DFT results

r2SCAN on rescaled RPBE geometries run on Co [Fm-3m], Ar bound to a monovacancy, ferromagnetic, Ar with 12 Co neighbors (remark: not checked against measurements; the small cell strains the interstitial, raising its energy; this functional tends to overestimate metals' moments) finished: Eb of interstitial Ar to the vacancy (no ZPE, Eb > 0 for attraction) = 5.01 eV, Ar–vacancy binding energy (relative to interstitial Ar, positive for attraction, including RPBE zero-point energy) = 5.05 eV